Computed values

DD-PBE0 on HSE06 geometries gives Ag substituting for Ti in rutile titania (charge -2, spin 1/2, about C2h symmetry, nucleus: Ti with 6 O at 1.87 to 2.05 Å, 3.49 Å from the atom with the most spin, mean of 2 alike) (remark: hardly checked against measurements for such a metal) an isotropic ⁴⁷Ti hyperfine coupling a of -0.10 MHz and an axial ⁴⁷Ti hyperfine coupling b (A∥ = a + 2b) of -0.44 MHz.
PBEsol on HSE06 geometries gives F substituting for O complexed with Ti substituting for Hf in hafnium orthosilicate in I4₁/amd (charge -1, spin 1, about Cs symmetry, nucleus: Ti with 7 O at 2.11 to 2.36 Å, part of the defect and with the most spin) (remark: transition-metal guests' couplings missed their lab check; much of the isotropic part may be the PAW potential's error; the orbital term is left out, and may be large) an isotropic ⁴⁷Ti hyperfine coupling a of 31.9 MHz.
r2SCAN on HSE06 geometries predicts that Ti substituting for Hf complexed with N in an interstitial position in baddeleyite-type hafnium dioxide (charge 0, spin 1/2, about C1 symmetry, nucleus: Ti with 7 O at 1.94 to 2.54 Å and 1 N at 2.04 Å, part of the defect, 2.04 Å from the atom with the most spin) (remark: transition-metal guests' couplings missed their lab check; this charge is never the stable one; much of the isotropic part may be the PAW potential's error; the orbital term is left out, and may be large; in a test radical the isotropic part was over 25% off the all-electron value) has an isotropic ⁴⁷Ti hyperfine coupling a of 4.25 MHz.
HSE gives Li substituting for Ga complexed with Ti substituting for Ga in β-gallia in C2/m (charge +2, spin 3/2, on the Ga site with 4 O at a mean 1.84 Å and the Ga site with 6 O at a mean 2.00 Å, about Cs symmetry, nucleus: Ti with 6 O at 1.88 to 2.13 Å, part of the defect, 3.65 Å from the atom with the most spin) (remark: transition-metal guests' couplings missed their lab check; the ground state is unsure) an isotropic ⁴⁷Ti hyperfine coupling a of 0.04 MHz and an axial ⁴⁷Ti hyperfine coupling b (A∥ = a + 2b) of -0.04 MHz.